compound	method	remark	nearest surface Hf distance from adsorbate Cl [angstrom]	shortest silicon-silicon bond from adsorbate to surface [angstrom]	nearest surface Hf distance from adsorbate I [angstrom]	maximum Cl-Si bond length within the adsorbate [angstrom]	maximum Si-I bond length within the adsorbate [angstrom]
SiCl2I2 adsorbed on Si-terminated HfSi(210) (axes b < c < a)	rev-vdW-DF2	a pose with a barely broken bond is lower; some starts fell apart, so it may be short-lived	2.74	2.62	2.83	2.23	2.90